| Crystal | Symmetry | System | Method | Remark | Result |
|---|---|---|---|---|---|
| Y3MoO6 | R-3 | W substituting for Mo (site 2 of 2), 1 in 4 | GGA-PBEsol | doubtful: the cells may be in different spin or electronic states, so their differences needn't come from the stated change | net spin moment of the cell 6 μB |
| NiSnSb | R-3m | - | HISS | - | density of states within about 0.4 eV of the Fermi level 0.362 states/eV per atom |
| Mg2TiO4 | P4122 | Fe substituting for Ti, 1 in 4 | mBJ | - | net spin moment of the cell 2 μB; largest spin moment on one atom 1.738 μB |
| SrCa$_{2}$Zn$_{2}$ | C2/m | sodium atom occupying a strontium lattice site (Na$_\text{Sr}$), 1 in 5 | SOGGA | doubtful: it includes the strain energy of another functional's geometry | substitution energy 0.34 eV |
| InGaPSb(11$\bar{2}$0) surface | P3m1 | 6.3 Å film | r2SCAN+D3(BJ) | - | ionization energy 5.10 eV |
| GaAl3N2As2 | Pm | Zn substituting for Al (site 1 of 3), 1 in 12 | GGA-PBEsol | - | substitution energy 0.93 eV |
| TaSi$_{2}$ | P3$_{1}$12 | - | optB88-vdW | - | density of states within about 0.4 eV of the Fermi level 0.299 states/eV per atom |
| Co$_{2}$Pt$_{2}$PdNi | P4mm | - | PET-OMat-S (machine-learned potential) | - | bulk modulus 167 GPa |
| Ga2AlAs3 | Cc | (010) surface, 6.9 Å film | HSE | - | surface energy 0.60 J/m2 |
| VCoSi(11$\bar{2}$0) surface | P6$_{3}$mc | 5.8 Å film | GGA-PBEsol | - | surface energy 2.87 J/m2 |
| TaCr2 | Fd-3m | Li substituting for Cr, 6.25% Li | GGA-PBEsol | - | density of states within about 0.4 eV of the Fermi level 0.839 states/eV per atom |
| CaCoF$_{4}$(001) surface | I4$_{1}$/a | 10.9 Å film | r²SCAN | - | surface energy 0.65 J/m2 |
| In$_{2}$Ga$_{2}$As$_{3}$Sb(010) surface | Cm | 4.2 Å film | r²SCAN | - | surface energy 0.40 J/m2 |
| InGa$_{2}$BP$_{4}$ | Pm | - | AM05 | doubtful: it includes the strain energy of another functional's geometry | energy of mixing from Ga3BP4 and In3BP4 in the Pmm2 structure 22.76 meV/atom |
| MoW$_{6}$Al | C2/m | - | PET-MAD-S 1.6 (machine-learned potential) | - | volume 15.7 Å³/atom |
| NbPd$_{4}$(100) surface | I4/m | 9.4 Å film | r²SCAN | - | density of states within about 0.2 eV of the Fermi level 0.632 states/eV per atom |
| wurtz-kesterite Cu$_{2}$ZnSiS$_{4}$ | - | germanium atom occupying a silicon lattice site (Ge$_\text{Si}$), 1 in 4 | r²SCAN | - | lattice constant a 6.126 Å; lattice constant b 6.389 Å; lattice constant c 9.601 Å; mean distance from the doped site to its 4 nearest neighbours 2.242 Å; change in volume per atom 0.864 % |
| Mo3WS6 | Pm | - | SevenNet-l3i5 (machine-learned potential) | - | formation energy -0.67 eV/atom |
| In$_{7}$GaTe$_{8}$ | C2 | cadmium atom occupying an indium lattice site (Cd$_\text{In}$) (site 5 of 5), 1 in 14 | r²SCAN | - | lattice constant a 11.08 Å; lattice constant b 8.536 Å; lattice constant c 11.11 Å; mean distance from the doped site to its 4 nearest neighbours 2.864 Å; change in volume per atom -1.402 % |
| Pd$_{3}$Ni$_{2}$(110) surface | C2/c | 8.2 Å film | GGA-PBEsol | - | work function 5.00 eV |
| Mg$_{2}$Rh | P$\bar{6}$2m | silver atom occupying a magnesium lattice site (Ag$_\text{Mg}$) (12-fold site), 1 in 18 | rVV10 | doubtful: it includes the strain energy of another functional's geometry | substitution energy 0.66 eV |
| CaRuCoAs$_{2}$ | I$\bar{4}$m2 | - | OFR2 | - | density of states within about 0.2 eV of the Fermi level 0.434 states/eV per atom |
| Au6In | P4/mmm | Cd substituting for In, 1 in 4 | r²SCAN | doubtful: the k-mesh, or the interpolation on it, may be too coarse | density of states within about 0.4 eV of the Fermi level 0.298 states/eV per atom |
| Ga2SSeTe(010) surface | Cm | 3.9 Å slab | r2SCAN+D3(BJ)-ATM+SOC | - | ionization energy 5.79 eV |
| W2Se3Te | P1 | - | HSE06+D3(BJ) | - | calculated widest gap near the Fermi level 1.369 eV; calculated gap between filled and empty levels 1.369 eV |
| CrPS3Te | C2/m | sheet, 1 layer | rVV10 | - | ionization energy 5.75 eV |
| K$_{5}$AuCl$_{4}$(010) surface | C2/m | 8.9 Å film | HSE12s+SOC | - | calculated band gap 3.59 eV |
| Rb2AgRhCl6 | Fm-3m | (110) surface, 10.5 Å film | r²SCAN | - | electron affinity 5.63 eV |
| Y3RhSi3 | P-1 | Pt substituting for Rh, 1 in 4 | r2SCAN+SOC | - | density of states within about 0.4 eV of the Fermi level 0.548 states/eV per atom |
| RbKSe$_{5}$ | Cm | neutral vacant rubidium site (Va$_\text{Rb}$), 28-atom cell | r²SCAN | - | mean outward shift of the defect site's first shell of neighbours -0.015 Å; largest shift of a host atom 0.404 Å |
| FeNiAu$_{2}$ | P4mm | neutral vacant nickel site (Va$_\text{Ni}$), 32-atom cell | PBEsol+DMFT | - | largest lasting moment of a d shell in the paramagnet 2.655 μB; largest instantaneous moment of a d shell 2.819 μB |
| Sc$_{2}$IrInO$_{8}$ | Cmmm | - | r²SCAN | - | density of states within about 0.4 eV of the Fermi level 0.407 states/eV per atom |